Computed values

Within r2SCAN, interstitial C in monoclinic HfO2 [P21/c] (net spin 1 μB at charge +3 and 0 μB at charge +2, in a metastable form at charge +3) (remark: one charge is never the lowest (negative U); such values missed their lab check) is found to have an effective phonon frequency ħΩ for charge state +3 in the +3/+2 configuration coordinate diagram of 29 meV, a Franck–Condon relaxation energy in charge state +2 after a vertical transition from charge state +3 of 1.45 eV, a Huang–Rhys factor in charge state +2, starting from the geometry of charge state +3 of 35, an effective phonon frequency ħΩ for charge state +2 in the +3/+2 configuration coordinate diagram of 37 meV and a full width at half maximum of the emission band at 0 K for electron capture at charge +3 of 0.61 eV.